Simulation summary

Compound, Symmetry, Case, Theory, Result
Ba3SnSi3Se, R3c, -, r²SCAN+rVV10, density 4.42 g/cm³; energy above competing phases 82 meV/atom; cohesive energy 4.33 eV/atom
MnSn, Pnma, (001) surface, r²SCAN, surface energy 0.74 J/m²
Tc2MnPd3, P-62m, (21-30) facet, r²SCAN, surface energy 1.96 J/m²
LaCo9Ge4, I4/mcm, interstitial H, r²SCAN, binding energy of one added H atom 0.36 eV; volume that one added H atom takes up 2.6 Å³; change of the cell's net moment with one H atom added 0.09 μB; net moment lost on adding one H atom -0.09 μB
Rh2Pd2Be3, I4mm, -, LDA, formation energy -0.56 eV per atom
Na2CdOsN4, I-42m, -, r²SCAN, density 5.36 g/cm³; energy above competing phases 196 meV/atom; cohesive energy 3.78 eV/atom
La3NTe, Cmcm, -, r²SCAN+rVV10, magnetic moment 0.00 μB per atom
HgZn6BeTe8, P-42m, -, G0W0 with spin-orbit coupling, theoretical band gap 1.99 eV